Simulation summary

* monoclinic Zn2SrRbKSe4 (No. 8): DD-RSH-CAM+SOC calculated band gap 3.34 eV
* Zn2GeSe4 (I-42m): HSE06 hybrid DFT calculated band gap 2.53 eV
* monoclinic In2KCsO2 (No. 8), +2.4% shear strain between [001] and [010]: DFT (PBEsol) calculated band gap 0.70 eV
* PdGe (R-3m): HSE06 hybrid DFT calculated band gap 0.00 eV
* orthorhombic Nb3TaCN (No. 44): AM05 calculated band gap 0.00 eV
* MgCd3Te4 (Amm2): r²SCAN+SOC calculated band gap 1.27 eV
* Ti2CSi MAX phase: revTPSS calculated band gap 0.00 eV
* K3AuI2 (I4/mmm): HISS+SOC calculated band gap 3.43 eV